| crystal | symmetry | functional | Voigt–Reuss–Hill shear modulus [GPa] | Young's modulus (Voigt–Reuss–Hill average) [GPa] | Hill-averaged Poisson ratio | polycrystalline longitudinal sound velocity [km/s] | polycrystalline shear wave velocity [km/s] | θ_D from the mean sound velocity [K] |
|---|---|---|---|---|---|---|---|---|
| orthorhombic Ir3Ni5 | Cmmm, No. 65 | MACE-MPA-0 (machine-learned potential) | 112.8 | 296.4 | 0.314 | 5.343 | 2.784 | 400.6 |